First-principles data

When a vacancy on the Si site near the SiO2-on-4H-SiC(1-100) interface (2.8 Å past interface 1 into 4H-SiC, position bonded to 4 carbon atoms) is calculated with TASK (remark: one site in one model; the same calculation in HSE06 missed its lab check), the (-1/-2) charge transition level above the VBM of 4H-SiC is 1.87 eV and the (-2/-3) charge transition level above the VBM of 4H-SiC is 2.54 eV.